DFT results

non-crystalline In-Ga oxide of metal composition In:Ga = 2:1, O atom (bonded to 2 In and 1 Ga; 2.77 Å from the defect) at interstitial H (charge -1; as H on metal; nearest metals In at 1.8 Å, In at 2.2 Å, Ga at 2.3 Å, In at 2.6 Å and Ga at 3.5 Å)
functional: r2SCAN meta-GGA
remark: not checked against measurements; a learned potential made the glass; usually not the lowest form at this charge; without the cell's charged background, about 0.2 eV higher per unit of positive charge; with the core hole its sign may differ
O 1s binding energy shift in the initial-state approximation, relative to the O mean in the pristine film: -0.28 eV
change in the atom's initial-state O 1s binding energy on introducing the defect: 0.15 eV

hafnium silicide (Hf$_2$Si) in No. 140, point defect V$_{Si}$
functional: RPBE
remark: the same calculation in r2SCAN missed its lab check on diffusion in compounds; a lower path may exist
E$_m$ in the basal plane: 5.91 eV
activation energy for diffusion in the basal plane (formation + migration), stoichiometric crystal at 300 °C: 8.36 eV